Computed values

HfK2PbTe4 in P2/m, at 0.5 GPa / DD-PBE0 / calculated energy band gap 0.86 eV
tetragonal ordered Sc<sub>0.5</sub>Al<sub>0.5</sub>N in P-4m2 / HSE06+BSE / binding energy of the lowest Q = 0 exciton 0.421 eV / n at 589 nm including e–h interaction 2.441
orthorhombic TiGeSi<sub>2</sub>O<sub>8</sub> in Immm, +0.8% equibiaxial strain in (001) / r2SCAN / E(ε) − E(0) 2.818 meV per atom / mean in-plane normal stress in the tension-positive convention 6.289 GPa
rhombohedral CoAl<sub>4</sub>As<sub>4</sub>Se in R3m / optB88-vdW / magnetic moment per atom 0.28 μ_B/atom
orthorhombic ordered In<sub>0.5</sub>Ga<sub>0.5</sub>Sb in Pmm2 / HSE06 / calculated energy band gap 0.00 eV; vs measured: In0.5Ga0.5Sb (alloy, F-43m): band gap = 0.34 eV
monoclinic InGaBAlP<sub>4</sub> in Pm, uniaxial [001] strain of -1.2% / PBEsol (remark: without LO-TO splitting) / highest Γ-point phonon frequency 636 1/cm
monoclinic Pt<sub>4</sub>Te<sub>3</sub>SSe<sub>4</sub> in Cm / r2SCAN+D3(BJ) / volume 22.2 Å³/atom
trigonal TlAl<sub>3</sub>P<sub>4</sub> in P3m1 / GFN1-xTB (tight binding) / second-order elastic constant C<sub>44</sub> 24.63 GPa / ν<sub>VRH</sub> 0.285 / aggregate compressional wave velocity V<sub>P</sub> 5.259 km s⁻¹ / transverse elastic wave velocity in the polycrystal 2.884 km s⁻¹ / Debye temperature from elastic constants 333.6 K
tetragonal Mg<sub>2</sub>Rh<sub>4</sub>ZnSi in P4/mmm / r2SCAN / calculated density 8.509 g/cm3 / mean nearest-neighbour (NN) spacing 2.580 Å / a-axis length 4.230 Å / unit-cell edge length c 6.039 Å / mean distance d<sub>avg</sub> of the 8 nearest atoms from the Zn site 2.637 Å
tetragonal HfAu<sub>2</sub>In in P4/mmm / HSE06 / density of states within about 0.2 eV of the Fermi energy 0.501 states/eV per atom / Fermi velocity averaged over the Fermi surface 6.179 10⁵ m/s / Voigt–Reuss–Hill shear modulus 12.04 GPa / Hill-averaged Young's modulus 34.76 GPa / second-order elastic constant C<sub>11</sub> 110.4 GPa / second-order elastic constant C<sub>12</sub> 93.09 GPa
rhombohedral BaHfS<sub>3</sub> in R-3c / PBEsol / calculated energy band gap 1.02 eV
rhombohedral Mg<sub>2</sub>InN in R-3m / HSE06 / volume 17.1 Å³/atom